Computed values

[r2SCAN on HSE06 geometries] zinc-blende gallium(III) phosphide [F-43m, No. 216], gallium–phosphorus divacancy (v_{Ga}–v_{P}), charge +1, spin 1/2, about Cs symmetry, nucleus: P with 4 Ga at 2.36 to 2.38 Å, 3.86 Å from the atom with the most spin, mean of 2 alike (remark: the isotropic part lacks core polarization): isotropic hfcc a(³¹P) = 40.6 MHz, b(³¹P) (A∥ = a + 2b) = 17.9 MHz
[PBEsol on HSE06 geometries] zinc-blende indium(III) phosphide [F-43m, No. 216], phosphorus self-interstitial, charge +2, spin 1/2, about C3v symmetry, nucleus: P with 3 P at 2.34 Å and 3 In at 2.91 Å, part of the defect and with the most spin (remark: this charge is never the stable one; the isotropic part lacks core polarization; in a test radical the isotropic part was over 25% off the all-electron value): isotropic hfcc a(³¹P) = 381 MHz, b(³¹P) (A∥ = a + 2b) = 160 MHz